SnSi<sub>3</sub> (R3m), (11-20)-oriented surface, 8.1 Å film, hydrogen-capped | DFT (PBEsol) | VBM depth below vacuum: 4.64 eV
GaAlP2 (R3m), (11-20) surface, 7.8 Å film | PBE+D3 | VBM depth below vacuum: 5.59 eV
TaNbO<sub>5</sub> (Pmn2<sub>1</sub>), (100)-oriented surface, 9.6 Å film | revTPSS | VBM depth below vacuum: 6.16 eV
wurtzite InAs (P6<sub>3</sub>mc), (10-10)-oriented surface, 14.9 Å film | DFT (PBE) | VBM depth below vacuum: 4.82 eV [observed: InAs (F-43m): ionisation energy 5.31 eV (photothreshold)]
InGaN<sub>2</sub>, (11-20) surface slab, about 8 Å thick (on the ordered crystal's own axes), with Bi for the outermost In | rSCAN | VBM depth below vacuum: 4.91 eV
BiSbTe<sub>3</sub> (P2/m), freestanding sheet, 1 layer | PBE+D3 | VBM depth below vacuum: 5.18 eV
WSSe (Pm), freestanding sheet, 1 layer | optB86b-vdW (remark: doubtful) | VBM depth below vacuum: 5.23 eV
Al<sub>6</sub>Se<sub>5</sub>S, freestanding sheet | PW91 | VBM depth below vacuum: 5.99 eV